At the r2SCAN ΔSCF on r2SCAN+rVV10 geometries level, a surface O atom (bonded to Si, and to N of the adsorbate; 0.1 Å above the adsorbate-free surface's top heavy atom) beside reacted atomic N (turned into NH (with H from the slab, on O)) on α-cristobalite SiO2(101) with 4.9 single silanols per nm² (coverage 0.61 per nm²) (remark: its lab check passed, but had no case like this; other products may be lower) shows a core-level O 1s binding energy (from the vacuum level of the adsorbate-free surface, calibrated to one measured line) of 539.63 eV, a core-level O 1s binding-energy shift (relative to the substrate's own line) of 1.66 eV, an initial-state part of the O 1s shift (relative to the substrate's own line) of 1.60 eV and a final-state (screening) part of the O 1s shift (relative to the substrate's own line) of 0.06 eV.

At the harmonic transition-state theory on r2SCAN+rVV10//rev-vdW-DF2 level, the reaction Al(CH3CH(CH2)CH3)(dmap)* → Al(dmap)* + CH3CH(CH2)CH3* on Al-terminated NiAl(100) (dmap: 1-dimethylamino-2-propoxide) (remark: the same calculation in rev-vdW-DF2 missed its lab check on barriers; the saddle has no imaginary mode on a rigid slab) shows a log10 of the forward rate constant in s⁻¹ (200 °C) of 6.7, a log10 of the forward rate constant in s⁻¹ (300 °C) of 7.6, a log10 of the forward rate constant in s⁻¹ (400 °C) of 8.3 and a log10 of the backward rate constant in s⁻¹ (300 °C, per site at unit coverages) of 4.4.

At the rev-vdW-DF2 level, the band of the N-H stretch of weakly hydrogen-bonded NH bonded to three Al (2 modes per cell) at the reacting site before the step O-H* + MoO2Cl2 → O-MoO2Cl* + HCl on AlN(10-10) surface with each top-layer Al capped by one OH and each top-layer N by one H (cell area 0.9 nm²) shows a harmonic wavenumber (intensity-weighted mean) of 3220 cm-1.

At the ωB97M-V//ωB97X-D3(BJ) level, the gas-phase dissociative electron attachment e⁻ + Ru(acac)2(cod) → Ru(acac)(cod) + acac⁻ (acac: acetylacetonato, cod: 1,5-cyclooctadiene) (remark: not checked against measurements) shows a thermochemical threshold energy at 0 K of 0.28 eV.

At the GGA-PBEsol level, the band of the bend of OH bonded to two Zr (mixed with the antisymmetric Zr-O stretch of OH bonded to two Zr; the 4th highest in wavenumber of 4 such; one mode per cell) at the reacting site after the step O-H* + HfCl4 → O-HfCl3* + HCl on hydroxylated (001) surface of monoclinic ZrO2 with 7.5 bridging OH groups per nm² (cell area 1.1 nm²) (remark: not checked against measurements; the product may have lower forms; less sure, as it couples to atoms that were held; rough, from few k-points) shows an infrared intensity (per cell, summed over both in-plane directions) of 140 km/mol.

According to r2SCAN on HSE06 geometries, the Hg_Si defect in 4H-SiC (4H polytype, charge +1, spin 3/2, on the hexagonal site of Si, about C3v symmetry, nucleus: C with 4 Si at 1.88 to 1.89 Å, 2.88 Å from the atom with the most spin, mean of 6 alike) has a net spin on the atom (in its Voronoi cell) of 0.044 electrons.

According to optB86b-vdW on r2SCAN geometries, the Sn_i defect in NiSi2 (Fm-3m, no. 225) (remark: not checked against measurements; it pushes an atom of Si off its site) has a solution energy (against bulk Sn) of 4.93 eV.

According to r2SCAN+rVV10, SiF4 adsorbed on bare monoclinic HfO2(001) (coverage 0.95 per nm², reacted: split into SiF3 (on Hf and O) and F (on Hf), 1 Si-F bond opened) (remark: not checked against measurements; the surface is metastable, as it has a lower form; other products may be lower) has a reactive adsorption energy from the gas (negative if exothermic) of -3.26 eV.

At the HSE06 on r2SCAN geometries level, an In atom (bonded to 5 O at 2.06 to 2.47 Å) in amorphous In-Ga-Zn oxide (In:Ga:Zn = 3:2:1) (defect-free, quenched sample 8) (remark: such values missed their lab check, which had only other elements; a learned potential made the glass) shows a quadrupole coupling C_Q of ¹¹⁵In of -135 MHz.

At the r²SCAN level, dissolved Be in HfB2 (P6/mmm, no. 191) (chemical-potential range limited by precipitation of the pure elements or by vacancies forming spontaneously, without other compounds as competing phases) (remark: not checked against measurements; may not be converged with the cell's size; this route is in doubt) shows an equilibrium activation energy of diffusion as an interstitial, from its most stable site (Hf-rich) of 8.88 eV and an equilibrium activation energy of diffusion as an interstitial, from its most stable site (B-rich) of 7.27 eV.

At the RPBE + harmonic transition-state theory on rescaled r2SCAN geometries and vibrations level, boron hopping between interstitial positions in Ta2AlC (P63/mmc, no. 194) (B on the C site with that C atom displaced, fastest direction, in the (001) plane, 1 bar each of B2H6 and H2, dilute limit, no compound formation) (remark: not checked against measurements; the lowest interstitial has a host atom off its site, which may take a high barrier to reach; in the undisturbed crystal it would dissolve less, bind to vacancies more strongly and perhaps move faster; reaching this path from the most stable site may cost more) shows a log10 of the permeability in atoms/(m s) (100 °C) of -2.4.

At the HSE06 on r2SCAN geometries level, an In atom (bonded to 6 O; 3.87 Å from the defect) at an O vacancy holding two H (charge +2; as one H on metal and a hydroxyl; the missing O was bonded to 1 In and 2 Ga; nearest metals Ga at 2.0 Å, Ga at 2.1 Å, In at 2.4 Å, In at 3.0 Å and Ga at 3.7 Å) in non-crystalline In-Ga oxide of metal composition In:Ga = 2:1 (remark: such values missed their lab check, which had only other elements; a learned potential made the glass) shows a quadrupole coupling C_Q of ¹¹⁵In of 208 MHz.

At the HISS level, a near-interface H interstitial at Al2O3 on Al0.25Ga0.75N(0001) (5.1 Å into amorphous Al2O3 from interface 1, Ga face (0001) of Al0.25Ga0.75N against Al2O3, bonded to 1 O at charge +1 and to 2 Al at charge -1) (remark: one site in one model; the H stays a proton, with its electrons on the stack's own atoms; its depth differs with its charge; the same calculation in HSE06 missed its lab check) shows an effective correlation energy U (charge 0) of -3.64 eV.

According to r2SCAN+rVV10//rev-vdW-DF2, RuAl(110) slab with Al/Ru termination and an AlCl adsorbate layer (surface cell area 1.01 nm²) (remark: not checked against measurements; at best metastable in rev-vdW-DF2; a forced packing, past saturation; the slab's lower magnetic state isn't used) has a mean adsorption energy per adsorbate (negative if bound) (12.8 per nm²) of -2.79 eV.

According to RPBE, a 3-atom Bi cluster on Ir(111) (lowest form found, unreacted with the surface) (remark: the same calculation in r2SCAN+rVV10 missed its lab check) has a binding energy per atom against isolated adatoms (positive if bound) of -0.11 eV, an energy to detach one atom as an isolated adatom of -0.23 eV and a binding energy per atom against free atoms (positive if bound) of 3.53 eV.

At the HSE06//r2SCAN+rVV10 level, initially bare InP(110), after adsorbing 20.4 F per nm² (1.47 nm² cell) (remark: a rebuilt layer, which a real surface needn't reach; r2SCAN+rVV10 missed its lab check on level shifts) shows a highest occupied level of the slab's upper half (relative to vacuum) of -7.28 eV and a lowest unoccupied level of the slab's upper half (relative to vacuum) of -4.93 eV.

At the r2SCAN+rVV10 level, Ti substituting for Al at the coincidence interface of Al-terminated θ-CuAl2(001) with two sheets of graphene (substitution at the most open Al site, coverage one solute per 1.08 nm², 3:20 surface-cell coincidence, twist 15°, graphene strained 3.5%/-0.4%) (remark: not checked against measurements; an idealized interface, with no sites tried inside the graphene) shows a segregation energy from a substitutional site in bulk CuAl2 (negative if bound) of 0.63 eV.

At the PBEsol ΔSCF on HSE06 geometries level, an O atom (bonded to 1 Al at 1.71 Å and 1 Hf at 1.95 Å with an angle of 152°; 3.2 Å from the defect's centre; 0.4 Å into the amorphous HfO2 from the interface) at an O vacancy with added F (charge +1; 0.1 Å into the amorphous Al2O3 from the interface) in a stack of amorphous HfO2 on amorphous Al2O3 (remark: atoms' shifts narrowly missed their lab check; one small model of the interface; includes a wider rearrangement of the stack; atoms move off their sites) shows a core-level O 1s binding-energy shift (relative to the same atom without the defect) of -0.81 eV, an initial-state part of the O 1s shift (relative to the same atom without the defect) of -0.78 eV and a final-state (screening) part of the O 1s shift (relative to the same atom without the defect) of -0.03 eV.

At the GGA-PBEsol level, polar o-Hf0.5Zr0.5O2 with 6.25% of the cations replaced by Sn (film orientation (001), 0% biaxial strain, Hf15Zr15Sn2O64 simulation cell, one quasi-random structure) (remark: not checked against measurements) shows a calculated band gap (counting any defect levels) of 3.65 eV.

According to harmonic transition-state theory on RPBE//rev-vdW-DF2, the reaction SiH2I2* → SiH2I* + I* on Si-terminated CoSi2(111) precovered with 6.3 CH2CHCH2 per nm² (1.12 nm² cell) (remark: the surface itself rearranges; the search may have missed a lower arrangement of the layer; a lower path may have been missed; no saddle, and the path may rise further; the reactant is unbound in this method, so this means little) has a log10 of the forward rate constant in s⁻¹ (200 °C) of -14.9, a log10 of the forward rate constant in s⁻¹ (300 °C) of -10.1 and a log10 of the forward rate constant in s⁻¹ (400 °C) of -6.8.

According to LDA, Sr-doped tetragonal (P42/nmc) Hf0.25Zr0.75O2 with Sr on 3.12% of cation sites and compensating vacancies on 1.56% of O sites (zero pressure, one Zr24Hf7SrO63 SQS) (remark: the same calculation in r2SCAN+rVV10 missed its lab check) has an energy relative to the polar Pca21 phase of 8.7 meV per formula unit.

According to detailed balance with unit sticking on rev-vdW-DF2, the cyclic adsorbate cyclo[C(CO)CHCHCHCH] on a Pt(111) slab (remark: this method missed its lab check on binding energies) has a log10 of the desorption rate constant in s⁻¹ (200 °C) of -14.5, a log10 of the desorption rate constant in s⁻¹ (300 °C) of -8.6 and a log10 of the desorption rate constant in s⁻¹ (400 °C) of -4.4.

At the optB86b-vdW level, the AbA CaC AcA configuration of a MoS2/WS2/MoS2 heterostack (bottom → top) (stacking listed bottom to top, anions in uppercase, layers strained to a common in-plane lattice constant) (remark: not checked against measurements; this method probably binds layers somewhat too strongly) shows an interlayer binding energy (per interface) of 25.15 meV/Å².

At the LDA + Kubo-Greenwood on PBEsol geometries level, randomly placed W atoms on Rh sites in Rh (Fm-3m) (5.8 per 100 lattice sites, atoms at rest, averaged over directions) shows a residual resistivity of 13.5 μΩ cm and a residual resistivity per defect concentration of 2.3 μΩ cm per % of sites.

According to HSE06, Li on Ga's site next to Zr on Ga's site in β-Ga2O3 (C2/m) (in its lowest form at each charge) (remark: the supercell may bias an open shell's anisotropy; not checked against measurements) has a lowest principal value of the elastic dipole (positive if it expands the crystal) (charge 0) of 5.7 eV, a middle principal value of the elastic dipole (positive if it expands the crystal) (charge 0) of 11.1 eV and a highest principal value of the elastic dipole (positive if it expands the crystal) (charge 0) of 11.8 eV.

According to r²SCAN, H_i–F_i in CaF2 (Fm-3m, no. 225) (charge 0, C3v symmetry, local vibrational mode: the highest of 4, mainly a stretch of F-H) (remark: rough, as the stretch pulls hard on its neighbours) has an isotope shift of the harmonic wavenumber (D in place of the defect's H) of -707.9 cm-1 and a harmonic H/D wavenumber ratio (D in place of the defect's H) of 1.370.

At the RPBE level, off-center Cl on Pd's site in PdSi (Pnma, no. 62) (remark: not checked against measurements; a lower pair with a displaced host atom isn't counted; only metastable, as the same atoms are lower as a pair) shows a formation energy relative to that of Cl's most stable site (extreme Pd-rich limit, where a native defect costs no energy) of 2.19 eV and a formation energy relative to that of Cl's most stable site (chemical potentials midway between their two extremes) of 0.84 eV.

At the r²SCAN level, substitutional F at the O site in a-InGaZnO with In:Ga:Zn = 1:3:2 (O site, original bond lengths 1.87 Å (Ga), 2.07 Å (In), 2.07 Å (In)) (remark: a learned potential made the glass; not checked against measurements; one site in one model) shows a Fermi level, counted upwards from the conduction band minimum, at which the ion takes two electrons and parts into a neutral O vacancy and a distant ion (charge +1) of 0.34 eV.

According to HSE06 on r2SCAN geometries, the 36 Ga atoms in amorphous oxide with a metal composition of In:Ga:Zn = 2:3:1 (defect-free, melt-quenched sample 3) (remark: such values missed their lab check; a learned potential made the glass) has a mean size of the quadrupole coupling C_Q of ⁷¹Ga (over all) of 15.5 MHz, a mean size of the quadrupole coupling C_Q of ⁷¹Ga (over the 22 bonded to 4 O) of 16.7 MHz and a mean size of the quadrupole coupling C_Q of ⁷¹Ga (over the 14 bonded to 5 O) of 13.7 MHz.

According to harmonic transition-state theory on optB88-vdW//rev-vdW-DF2, the reaction MoOCl4* + Al* → MoOCl3* + AlCl* on Mo(321) precovered with 5.4 Al per nm² (1.11 nm² cell) (remark: the same calculation in rev-vdW-DF2 missed its lab check on clean surfaces' barriers; an adsorbed state may be short-lived; it may split as it lands; only an estimate, as no saddle converged; may be too fast, as any rise to the separated fragments isn't counted) has a log10 of the forward rate constant in s⁻¹ (200 °C, per site at unit coverages) of 8.2, a log10 of the forward rate constant in s⁻¹ (300 °C, per site at unit coverages) of 9.0 and a log10 of the forward rate constant in s⁻¹ (400 °C, per site at unit coverages) of 9.6.

According to PBEsol ΔSCF on r2SCAN+rVV10 geometries, an N atom (in C3H10NOSn; bonded to 2 C and Sn, and to Zn of the surface) of the adsorbed product of the step O-SnMe(NMe2)2* + H2O → O-SnMe(NMe2)(OH)* + HNMe2 (earlier: SnMe(NMe2)3 binds at O-H and loses NMe2 as HNMe2) on (0001)-oriented wurtzite-phase ZnO, surface-hydroxylated to 5.6 bridging OH groups/nm² (surface coverage 0.92 nm⁻²) (remark: its lab check passed, but had no case like this; the slab has an unscreened polarization field; the slab's own field lowers the top's lines by roughly 0.2 eV against the substrate's; the product may have lower forms) has a core-level N 1s binding energy (from the vacuum level of the adsorbate-free surface, calibrated to one measured line) of 401.95 eV.

According to r2SCAN+rVV10, isolated Ru(ads) on biaxially strained Cu(110) (ε = −1.5%, compressive) has an energy change on exchange with a surface atom of -0.176 eV.